First-principles data

non-crystalline In–Ga–Zn oxide with [In]:[Ga]:[Zn] = 4:2:3, O atom (bonded to 1 In and 3 Zn; 3.28 Å from the defect) at an O vacancy holding one H (charge +1; as H on metal; the missing O was bonded to 1 In, 1 Ga and 1 Zn; nearest metals Ga at 1.9 Å, Zn at 2.3 Å, In at 2.6 Å, Zn at 3.0 Å and In at 3.5 Å); r2SCAN meta-GGA (remark: such values missed their lab check; a learned potential made the glass); nuclear quadrupole coupling constant C_Q of ¹⁷O: -0.93 MHz; electric-field-gradient (EFG) asymmetry η: 0.88
non-crystalline In–Ga–Zn oxide with [In]:[Ga]:[Zn] = 1:3:6, O atom (bonded to 2 Ga and 2 Zn; 3.80 Å from the defect) at interstitial H (charge -1; as H on metal; nearest metals Ga at 1.7 Å, Zn at 1.8 Å, Ga at 2.2 Å, Ga at 2.6 Å and In at 3.5 Å); LAK on r²SCAN geometries (remark: such values missed their lab check; a learned potential made the glass; usually not the lowest form at this charge); nuclear quadrupole coupling constant C_Q of ¹⁷O: 3.53 MHz
amorphous ternary oxide containing indium and zinc in a mole ratio of 1 to 5, O atom (bonded to 4 Zn; 3.43 Å from the defect) (the higher in coupling of 2 such) at an O vacancy (charge +2; the missing O was bonded to 4 Zn; nearest metals Zn at 1.9 Å, Zn at 2.0 Å, Zn at 2.1 Å, Zn at 2.5 Å and Zn at 2.9 Å); LAK on r²SCAN geometries (remark: such values missed their lab check; a learned potential made the glass); nuclear quadrupole coupling constant C_Q of ¹⁷O: -1.36 MHz
amorphous ternary oxide containing indium and gallium in a mole ratio of 3 to 1, O atom (bonded to 2 In and 1 Ga at 1.85 to 2.20 Å), non-defective cell, melt-quench realization 3; r2SCAN meta-GGA (remark: such values missed their lab check; a learned potential made the glass); nuclear quadrupole coupling constant C_Q of ¹⁷O: 4.83 MHz; electric-field-gradient (EFG) asymmetry η: 0.58
amorphous In-Ga-Zn oxide (In:Ga:Zn = 2:1:2), O atom (bonded to 1 In and 2 Ga; 3.84 Å from the defect) at interstitial H (charge -1; as a hydroxyl; nearest metals Ga at 2.5 Å, Ga at 2.6 Å, Zn at 2.7 Å, Zn at 2.7 Å and Zn at 3.0 Å); HSE06 on r²SCAN geometries (remark: such values missed their lab check; a learned potential made the glass; it may ionize in a larger cell; metals trap two of the electrons, and in HSE06 such forms are almost never as stable as charge +1; includes a lasting rearrangement of the glass); nuclear quadrupole coupling constant C_Q of ¹⁷O: 3.06 MHz
non-crystalline In–Ga–Zn oxide with [In]:[Ga]:[Zn] = 3:1:1, O atom (bonded to 2 In and 2 Zn; 3.94 Å from the defect) at interstitial H (charge -1; as H on metal; nearest metals Zn at 1.7 Å, In at 1.9 Å, Zn at 2.5 Å, Ga at 3.0 Å and In at 3.1 Å); r2SCAN meta-GGA (remark: such values missed their lab check; a learned potential made the glass; usually not the lowest form at this charge); nuclear quadrupole coupling constant C_Q of ¹⁷O: -2.29 MHz; electric-field-gradient (EFG) asymmetry η: 0.53
amorphous ternary oxide containing gallium and zinc in a mole ratio of 1 to 1, O atom (bonded to 1 Ga and 3 Zn; 3.34 Å from the defect) at interstitial H (charge -1; as H on metal; nearest metals Zn at 1.7 Å, Zn at 1.9 Å, Ga at 2.4 Å, Ga at 3.2 Å and Zn at 3.3 Å); LAK on r²SCAN geometries (remark: such values missed their lab check; a learned potential made the glass; usually not the lowest form at this charge); nuclear quadrupole coupling constant C_Q of ¹⁷O: 3.90 MHz
non-crystalline In–Ga–Zn oxide with [In]:[Ga]:[Zn] = 3:1:2, O atom (bonded to 2 In and 1 Zn at 1.97 to 2.11 Å), non-defective cell, melt-quench realization 7; HSE06 on r²SCAN geometries (remark: such values missed their lab check; a learned potential made the glass); nuclear quadrupole coupling constant C_Q of ¹⁷O: 4.64 MHz
amorphous InGaZnO4 (cooled at 3 K/ps), O atom (bonded to 1 In, 1 Ga and 1 Zn; to 2 In, 1 Ga and 1 Zn without the defect; 2.66 Å from the defect) at an O vacancy (charge 0; the missing O was bonded to 1 In, 1 Ga and 2 Zn; nearest metals Zn at 1.4 Å, Zn at 1.7 Å, In at 2.3 Å, Ga at 2.7 Å and Ga at 3.1 Å); HSE06 on r²SCAN geometries (remark: such values missed their lab check; a learned potential made the glass; includes a lasting rearrangement of the glass; the sign means little, as η is near 1); nuclear quadrupole coupling constant C_Q of ¹⁷O: -4.94 MHz
non-crystalline In–Ga–Zn oxide with [In]:[Ga]:[Zn] = 1:2:1, O atom (bonded to 2 In and 1 Ga; 3.50 Å from the defect) at interstitial H (charge +1; as a hydroxyl; nearest metals In at 2.7 Å, Ga at 2.9 Å, In at 2.9 Å, Ga at 3.2 Å and Ga at 3.3 Å); HSE06 on r²SCAN geometries (remark: such values missed their lab check; a learned potential made the glass; includes a lasting rearrangement of the glass); nuclear quadrupole coupling constant C_Q of ¹⁷O: -4.43 MHz
amorphous Ga2O3, O atom (bonded to 3 Ga; 3.01 Å from the defect) at interstitial H (charge -1; as a hydroxyl; nearest metals Ga at 2.5 Å, Ga at 2.6 Å, Ga at 2.6 Å, Ga at 2.7 Å and Ga at 3.0 Å); HSE06 on r²SCAN geometries (remark: such values missed their lab check; a learned potential made the glass; metals trap two of the electrons, and in HSE06 such forms are almost never as stable as charge +1); nuclear quadrupole coupling constant C_Q of ¹⁷O: 7.08 MHz
amorphous In-Ga-Zn oxide (In:Ga:Zn = 1:3:2), O atom (bonded to 1 In, 1 Ga and 1 Zn; 3.00 Å from the defect) at an O vacancy holding one H (charge +1; as H on metal; the missing O was bonded to 2 Ga and 1 Zn; nearest metals Ga at 2.0 Å, Ga at 2.0 Å, Zn at 2.9 Å, Ga at 3.2 Å and Ga at 3.3 Å); r2SCAN meta-GGA (remark: such values missed their lab check; a learned potential made the glass); nuclear quadrupole coupling constant C_Q of ¹⁷O: 5.02 MHz; electric-field-gradient (EFG) asymmetry η: 0.67
non-crystalline In–Ga–Zn oxide with [In]:[Ga]:[Zn] = 3:2:1, O atom (bonded to 2 In, 1 Ga and 1 Zn; 3.29 Å from the defect) at an O vacancy (charge 0; the missing O was bonded to 2 In and 2 Ga; nearest metals In at 1.9 Å, Ga at 2.2 Å, In at 2.3 Å, Ga at 2.4 Å and In at 2.9 Å); HSE06 on r²SCAN geometries (remark: such values missed their lab check; a learned potential made the glass); nuclear quadrupole coupling constant C_Q of ¹⁷O: -3.53 MHz
non-crystalline In–Ga–Zn oxide with [In]:[Ga]:[Zn] = 1:1:2, O atom (bonded to 2 In and 2 Zn; 3.07 Å from the defect) at an O vacancy holding one H (charge +1; as H on metal; the missing O was bonded to 2 In and 2 Zn; nearest metals Zn at 1.9 Å, In at 2.1 Å, In at 2.5 Å, Zn at 3.0 Å and Ga at 3.4 Å); HSE06 on r²SCAN geometries (remark: such values missed their lab check; a learned potential made the glass); nuclear quadrupole coupling constant C_Q of ¹⁷O: -2.44 MHz
non-crystalline In–Ga–Zn oxide with [In]:[Ga]:[Zn] = 4:1:1, O atom (bonded to 2 In, 1 Ga and 1 Zn at 2.04 to 2.22 Å), non-defective cell, melt-quench realization 4; r²SCAN with semicore states (remark: such values missed their lab check; a learned potential made the glass); nuclear quadrupole coupling constant C_Q of ¹⁷O: 3.12 MHz
amorphous ternary oxide containing indium and zinc in a mole ratio of 2 to 1, O atom (bonded to 3 In and 1 Zn; 3.95 Å from the defect) at interstitial H (charge -1; as a hydroxyl; nearest metals In at 2.3 Å, Zn at 2.3 Å, In at 2.4 Å, In at 2.5 Å and In at 2.9 Å); HSE06 on r²SCAN geometries (remark: such values missed their lab check; a learned potential made the glass; it may ionize in a larger cell; metals trap two of the electrons, and in HSE06 such forms are almost never as stable as charge +1; includes a lasting rearrangement of the glass; the sign means little, as η is near 1); nuclear quadrupole coupling constant C_Q of ¹⁷O: 0.66 MHz